First-principles data

PBEsol predicts that a W(Sc) center in tetragonal Ir1 Sc4 Zn3 [P4/mmm] (1 of 16 replaced) has a ΔE_sub of 2.20 eV. HSE06 predicts that orthorhombic Cd2 S3 Sn4 Te3 [Amm2] has a formation energy per atom of -0.31 eV/atom. DD-RSH-CAM gives monoclinic Na1 P2 S6 Sb1 [P21] a calculated largest eigenvalue gap in the neighborhood of the Fermi level of 3.670 eV and a calculated gap between the highest occupied and lowest unoccupied levels of 3.670 eV. r²SCAN gives the tetragonal Al8 In1(100) surface [I4/mmm] (13.2 Å slab) an E_vac − EF of 4.18 eV.